r2SCAN+rVV10 predicts that the reaction SiH4(g) → SiH3* + H* (dissociative adsorption) at the two atoms of one dimer (bare Ge and bare Ge) on clean Si(001)-2×1 with its top two layers of Ge (2.36 nm² cell) has a length of the new Si-Ge bond in the product of 2.37 Å and a length of the new H-Ge bond in the product of 1.54 Å.